| formula | symmetry | case | method | directional harmonic mean hole mass ⟨1/mh*⟩⁻¹ [m₀] | strain energy per atom [meV per atom] | tension-positive uniaxial stress [GPa] |
|---|---|---|---|---|---|---|
| Ga3AlAs4 | I-42m | +3% uniaxial strain along [100], other dimensions held | PBEsol | 0.080 | 6.790 | 3.161 |